First-principles data

compound	case	functional	remark	result
α-quartz SiO2	complex formed by Al at the Si position and As at the Si position, charge -1, spin 1/2, about C1 symmetry, nucleus: Si with 4 O at 1.61 to 1.62 Å, 3.12 Å from the atom with the most spin	PBEsol on HSE06 geometries	this charge is never the stable one	N↑ − N↓ in the atom's Voronoi cell 0.006 electrons
low-density non-crystalline InGaZnO4 (mass density 5.53 g/cm³)	O atom (bonded to 2 In and 1 Zn at 1.97 to 2.09 Å), defect-free quenched configuration #7	HSE06 on r2SCAN geometries	such values missed their lab check; a learned potential made the glass	electric quadrupole coupling constant C_Q of the O-17 nucleus 5.24 MHz